## C interstitial near the SiO2/4H-SiC(11-20) interface, in 4H-SiC at 0.7 Å from interface 2, charge-dependent bonding: 1 C + 3 Si (+2), 1 C + 3 Si (-2)
HSE results
remark: one site in one model; the defect moves or rebonds away from this site
net spin moment (charge state -2): 0.00 μB
length of the C atom's shortest bond, to C (charge state -2): 1.588 Å
intrinsic atomic orbital (IAO) charge of the C atom (charge state -2): -0.80 e